Computed values

r²SCAN+rVV10 predicts that C₃H₇O₃Br in P1, No. 1 has a cell volume per atom of 10.7 Å³ per atom.
r²SCAN+rVV10 gives PdS₂Cl₆ in P1̄, No. 2 a formation enthalpy of -0.46 eV atom⁻¹.
Experiment gives Rb2MnCl4 (I4/mmm) an ordered moment of 4.4 μB (tetragonal, for Mn, 4.2 K). PBE predicts that dirubidium manganese tetrachloride in I4/mmm, No. 139 has a maximum atomic magnetic moment μ_max of 4.29 Bohr magnetons, a μ_0M_s of 0.00 T and a FM stabilisation energy against the most favourable competing order of -73 meV per magnetic atom.
r²SCAN+rVV10 gives PaAsTe in I4/mmm, No. 139 a modulus of elasticity in shear of 50 GPa and a Young's modulus of elasticity of 125 GPa.
r2SCAN predicts that Sc₆ReO₁₂ in R3̄, No. 148 has a calculated density of 5.01 g/cm^3, a signed distance to the hull of all other phases (positive above) of 14 meV/atom and a crystal binding energy relative to isolated atoms of 6.87 eV atom⁻¹.
PBE predicts that CdI2-type VCl2 in P-3m1 has a maximum atomic magnetic moment μ_max of 2.32 Bohr magnetons, a μ_0M_s of 0.00 T and a FM stabilisation energy against the most favourable competing order of -90 meV per magnetic atom.
HSE06 gives HgTaNbO₆ in Pc, No. 7 a total magnetic moment per atom of 0.00 μB per atom.
r2SCAN predicts that Li₆MgPb₂ in P3m1, No. 156 has a total magnetic moment per atom of 0.00 μB per atom.
r2SCAN gives KCu₂Mo₂Cl₉ in P1, No. 1 a maximum atomic magnetic moment μ_max of 1.80 Bohr magnetons, a μ_0M_s of 0.00 T and a FM stabilisation energy against the most favourable competing order of -144 meV per magnetic atom.
HSE06 predicts that Li3OF in R3c has a calculated direct band gap of 6.70 eV.
r²SCAN+rVV10 predicts that Hg₃Te₂Se in P3₁12, No. 151 has a cell volume per atom of 29.3 Å³ per atom.
r²SCAN+U predicts that CrTi₂O₅ in Cc, No. 9 has a maximum atomic magnetic moment μ_max of 2.43 Bohr magnetons, a μ_0M_s of 0.00 T and a FM stabilisation energy against the most favourable competing order of -11 meV per magnetic atom.